{"formula": "4H-silicon carbide", "case": "complex formed by substitutional chlorine on the carbon site and a carbon vacancy (Cl_C–V_C), hh configuration (hexagonal C site + hexagonal C site), total magnetic moment 0 μB for q = +1 and 1 μB for q = 0", "xc": "r²SCAN", "remark": "such values missed their lab check", "emission width at 0 K (hole capture at charge 0) [eV]": 0.47}
{"formula": "monoclinic hafnia", "sg": "P2₁/c", "case": "substitutional tellurium on the oxygen site (Te_O), O site, CN = 3 (Hf), d_avg = 2.08 Å, M = 1 μB (q = +1), 0 μB (q = 0)", "xc": "HISS", "remark": "it has rearranged away from the named sites; one charge is never the lowest (negative U); the host also self-traps holes; such values missed their lab check", "emission width at 0 K (hole capture at charge 0) [eV]": 0.46}
{"formula": "silicon (Si)", "case": "interstitial vanadium, total magnetic moment 4 μB for q = +1 and 5 μB for q = 0", "xc": "DD-r2SCAN", "remark": "the spin is unsure; this level is far from its measurements; such values missed their lab check", "emission width at 0 K (electron capture at charge +1) [eV]": 0.07, "emission width at 0 K (hole capture at charge 0) [eV]": 0.07}
{"formula": "β-silicon nitride", "case": "interstitial carbon (Cᵢ), total spin moment of 1 μB in the +3 charge state and 0 μB in the +2 charge state, with a metastable structure in the +2 charge state", "xc": "DD-r2SCAN", "remark": "such values missed their lab check", "emission width at 0 K (electron capture at charge +3) [eV]": 0.77}